Computed values

In2Al2N3Sb (Pm) by r²SCAN → mass per unit volume 5.586 g/cm3, mean nearest-neighbor separation 2.042 angstrom, cell parameter a 5.881 angstrom, b-axis length 3.514 angstrom, c 6.437 angstrom, conventional unit cell angle β 91.01 degrees
ordered Al₀.₅Ga₁.₅Se₃ (Cm) by r²SCAN → mass per unit volume 4.199 g/cm3, mean nearest-neighbor separation 2.380 angstrom, cell parameter a 13.16 angstrom, b-axis length 7.128 angstrom, c 7.100 angstrom, conventional unit cell angle β 122.5 degrees
BeAg₂SnO₄ (I4̄) by r²SCAN → mass per unit volume 6.538 g/cm3, mean nearest-neighbor separation 1.869 angstrom, cell parameter a 5.052 angstrom, c 8.109 angstrom, avg. NN distance at the Sn site (4 neighbors) 1.961 angstrom
TiVN (P4/mmm) by r²SCAN → mass per unit volume 5.461 g/cm3, mean nearest-neighbor separation 1.989 angstrom, cell parameter a 2.982 angstrom, c 3.857 angstrom, avg. NN distance at the V site (2 neighbors) 1.929 angstrom
Fe₆PbSi (P4/mmm) by GGA-PBEsol → mass per unit volume 9.752 g/cm3, mean nearest-neighbor separation 2.462 angstrom, cell parameter a 3.921 angstrom, c 6.318 angstrom, avg. NN distance at the Pb site (14 neighbors) 2.752 angstrom
InAu₂Bi (P1) by r²SCAN → mass per unit volume 12.97 g/cm3, mean nearest-neighbor separation 2.867 angstrom
AuIn (P2₁/m) by GGA-PBEsol → mass per unit volume 12.64 g/cm3, mean nearest-neighbor separation 2.791 angstrom, cell parameter a 3.619 angstrom, b-axis length 4.273 angstrom, c 5.582 angstrom, conventional unit cell angle β 108.3 degrees
Hf₃SnO₈ (P2) by r²SCAN → mass per unit volume 8.902 g/cm3, mean nearest-neighbor separation 2.035 angstrom, cell parameter a 4.883 angstrom, b-axis length 5.728 angstrom, c 5.217 angstrom, conventional unit cell angle β 90.51 degrees